Calculated properties

| Crystal | Case | Functional | Remark | Result |
|---|---|---|---|---|
| rearranged bare monoclinic HfO₂(001) after replacement of 0.9 O/nm² with 2 Br each | reaction O(surface) + 2 HBr(g) → 2 Br(surface) + H2O(g), lateral cell area of 1.05 nm² | RPBE//r²SCAN+rVV10 | not checked against measurements | mean reaction energy (from zero up to this coverage) -2.03 eV |
| initially bare Si(100), with buckled dimers (p(2×2)), after adsorbing 6.8 Br per nm² | reaction 1/2 Br2(g) → Br(surface), 1.18 nm² cell | HSE06//r²SCAN+rVV10 | r2SCAN+rVV10 missed its lab check on metals | mean reaction energy (from zero up to this coverage) -2.26 eV; mean reaction energy (from 5.1 per nm² up to this coverage) -2.20 eV |
| initially bare Al(110), after adsorbing 1.1 S per nm² | reaction S(g) → S(surface), 0.90 nm² cell | rev-vdW-DF2//r²SCAN+rVV10 | r2SCAN+rVV10 missed its lab check | mean reaction energy (from zero up to this coverage) -4.90 eV |